cubic BaCl2 [Fm-3m] by DFT-r2SCAN => density 3.507 g/cm³, mean distance to the nearest neighbour 3.175 Å, lattice constant a 7.333 Å, mean distance from Ba to its 8 nearest neighbours 3.175 Å; vs lab value: a = 7.311 Å (fluorite); BaCl2 (Pnma): density 3.856 g/cm³ (297 K)
trigonal PtSn2Se6 [P-31m] by r2SCAN+rVV10 (remark: without LO-TO splitting) => top optical phonon 238 cm-1
trigonal InLaSi2 [P-3m1] by DFT-r2SCAN => volume 23.8 Å³/atom
HfTaNi4Si4 [Cmmm], at 5 GPa by DFT-r2SCAN => volume 12.7 Å³/atom
rhombohedral BiRbSTe [R3m] by DFT-PBEsol => static permittivity 31.4
tetragonal Ni2HfSi2 [I4/mmm], pressurized to 5 GPa by DFT-r2SCAN => change in volume -2.475 %
IrIn2 [Fm-3m] by optB88-vdW (remark: without LO-TO splitting) => top optical phonon 140 cm-1
orthorhombic NiFeMn2 [Pmm2] by DFT (LDA) => density of states within about 0.2 eV of the Fermi level 1.134 states/eV per atom, mean Fermi velocity 2.278 10⁵ m/s, shear modulus (Hill average) 156.6 GPa, Young's modulus (Hill average) 404.3 GPa, Poisson's ratio (Hill average) 0.291, longitudinal speed of sound in a polycrystal 7.506 km/s
tetragonal PtCo2Ni [P4/mmm] by HISS => volume 13.2 Å³/atom
monoclinic Ga3InNAs3 [Cm] by HISS => energy of mixing from Ga4NAs3 and In4NAs3 in the Cm structure 61.50 meV/atom
tetragonal SnInLa2 [P4/mmm] by DFT-HSE06 => lowest optical phonon at the zone centre (negative if imaginary) 70.06 cm⁻¹
tetragonal ordered MgHf0.5Zr1.5In3 [I4mm], pressurized to 4.5 GPa by DFT-r2SCAN => lowest optical phonon at the zone centre (negative if imaginary) 55.31 cm⁻¹
orthorhombic Sn2InPtBa [Imm2], +1.6% equibiaxial strain in (001) by PET-OMAD-S (machine-learned potential) (remark: without LO-TO splitting) => top optical phonon 171 cm-1
monoclinic RbO3 [P21] by DFT (LDA) => volume 15.4 Å³/atom
hexagonal NiRu2Mo [P-6m2] by vdW-DF-cx => volume 13.4 Å³/atom
orthorhombic IrCrTe [Cmcm] by HSE12 => calculated band gap 0.00 eV